trigonal K3H [P-3m1, No. 164]; r2SCAN; phonon-limited resistivity at 300 K: 11.9 μΩ cm
cubic Ti3VC4 [Pm-3m, No. 221]; r2SCAN; phonon-limited resistivity at 300 K: 29.5 μΩ cm
tetragonal ZrCuSiP [P4/nmm, No. 129]; r2SCAN; phonon-limited resistivity at 300 K: 15.8 μΩ cm
rhombohedral MgZr4C3 [R-3m, No. 166]; PBEsol; phonon-limited resistivity at 300 K: 27.7 μΩ cm
rhombohedral Sc5N4S [R-3m, No. 166]; PBEsol; phonon-limited resistivity at 300 K: 25.1 μΩ cm
tetragonal KIrAs [P4/nmm, No. 129]; PBEsol; phonon-limited resistivity at 300 K: 56.0 μΩ cm
trigonal divanadium carbide [P-3m1, No. 164]; PBEsol; phonon-limited resistivity at 300 K: 29.9 μΩ cm
rhombohedral RbAuCd4As2 [R-3m, No. 166]; PBEsol; phonon-limited resistivity at 300 K: 14.8 μΩ cm
cubic LiCa2In [Fm-3m, No. 225]; PBEsol; phonon-limited resistivity at 300 K: 59.0 μΩ cm
cubic LuCuZnIn [F-43m, No. 216]; PBEsol; phonon-limited resistivity at 300 K: 10.0 μΩ cm
CaRhHgH [P-6m2]; PBEsol; phonon-limited resistivity at 300 K: 11.9 μΩ cm
cubic LiMgPdPt [F-43m, No. 216]; PBEsol; phonon-limited resistivity at 300 K: 3.1 μΩ cm
orthorhombic CaRuB4 [Cmmm, No. 65]; r2SCAN; phonon-limited resistivity at 300 K: 28.4 μΩ cm
hexagonal ThPdAl [P-62m, No. 189]; r2SCAN; phonon-limited resistivity at 300 K: 46.6 μΩ cm
hexagonal Sc2AlN [P6_3/mmc, No. 194]; PBEsol; phonon-limited resistivity at 300 K: 26.9 μΩ cm
tetragonal Ti2TcB2 [P4/mbm, No. 127]; r2SCAN; phonon-limited resistivity at 300 K: 11.1 μΩ cm